Computed values

Within ωB97X-D3(BJ), gaseous SbCl3(thf)⁺ (doublet, cation of: trichloro(tetrahydrofuran)antimony) is found to have a max. Hirshfeld spin on any one Cl atom of 0.30 and a Hirshfeld spin population on the tetrahydrofuran ligand of 0.15.